DFT results

1. gas-phase ligand exchange Rh(acac)(cod) + SiH(CH3)3 → RhH(cod) + Si(CH3)3(OC(CH3)(CHC(CH3)(O))), acac: acetylacetonate, cod: 1,5-cyclooctadiene: ωB97X-D3(BJ) r_Rh–H (new bond in product 1) 1.59 Å, Mayer bond order of the first product's new rhodium–hydrogen bond 0.89, q_Hirshfeld(Rh) in product 1 0.26 e, length of the newly formed Si–O bond in the second product 1.68 Å, Mayer bond order of the new Si-O bond in the second product 1.01, partial atomic charge of silicon in the second product (Hirshfeld method) 0.45 e
2. gas-phase ligand exchange Rh(hfac)(CO)2 + SiH(CH3)3 → RhH(CO)2 + Si(CH3)3(OC(CF3)(CHC(CF3)(O))), hfac: hexafluoroacetylacetonate: ωB97X-D3(BJ) r_Rh–H (new bond in product 1) 1.52 Å, Mayer bond order of the first product's new rhodium–hydrogen bond 0.92, q_Hirshfeld(Rh) in product 1 0.08 e, length of the newly formed Si–O bond in the second product 1.71 Å, Mayer bond order of the new Si-O bond in the second product 0.92, partial atomic charge of silicon in the second product (Hirshfeld method) 0.45 e
3. the gas-phase ligand exchange RhH(CO)4 + Ga(CH3)3 → Rh(CH3)(CO)4 + GaH(CH3)2: ωB97X-D3(BJ) Rh–H interatomic distance for the bond that reacts in the first reactant 1.58 Å, Mayer bond order of the reacting Rh-H bond in the first reactant 0.78, q_Hirshfeld(Rh) in the first reactant 0.16 e, Ga–C interatomic distance for the bond undergoing reaction in the second reactant 1.97 Å, Mayer bond order of the second reactant's reacting gallium–carbon bond 1.03, q(Ga) (Hirshfeld, second reactant) 0.52 e